- h-boron nitride (space group P63/mmc), Si_B, at the measured lattice, charge 0, spin 1/2, about C3v symmetry, nucleus: B with 3 N at 1.45 Å, 4.05 Å from the atom with the most spin, mean of 3 alike: DD-PBE0 on HSE06 geometries ¹¹B Fermi contact term A_iso -0.11 MHz, ¹¹B anisotropic hyperfine constant b (A∥ = a + 2b) 0.46 MHz, boron-11 quadrupole coupling constant (QCC) 3.74 MHz, spin density integrated over the atom's Voronoi cell 0.001 electrons